Simulation summary

formula & system & method & remark & isotropic ⁸⁹Y hyperfine coupling a [MHz] & axial ⁸⁹Y hyperfine coupling b (A∥ = a + 2b) [MHz] \\
\hline
cubic Y$_2$O$_3$ & O self-interstitial, charge -1, spin 1/2, about C1 symmetry, nucleus: Y with 7 O at 2.26 to 2.38 Å, 2.26 Å from the atom with the most spin, mean of 2 alike & r2SCAN on HSE06 geometries & this charge is never the stable one; the isotropic part lacks core polarization & 6.16 & -0.65 \\